Calculated properties

half-Heusler NiLuSb by DFT-PBE (remark: doubtful: the gap is so narrow that the bands may be inverted) => me* 0.70 m_0
CdTe (cadmium(II) telluride), at 4 gigapascals by DFT (LDA) => me* 0.07 m_0 [measured: CdTe (F-43m) at ambient pressure: electron mass = 0.11 m_e (density-of-states)]